DFT results

crystal  space group  case  functional  result
RbH (rubidium hydride)  Fm3̄m  on the lattice of CsH  DFT (PBEsol)  ν (Hill average) 0.113; longitudinal sound speed in the polycrystalline material 2.515 km/s; transverse wave speed c_T in a polycrystalline solid 1.661 km/s; Debye characteristic temperature from elastic data 173.0 K
LuTaO₄ (lutetium tantalum oxide)  P1  -  DFT (PBE)  effective mass of electrons 1.99 m₀
Sc3Y2GaN6  R3  -  DFT (PBE)  static ε_r 25
La₂CH₂  I4̄m2  at 8 GPa  HSE06 hybrid DFT  calculated bandgap 0.0 eV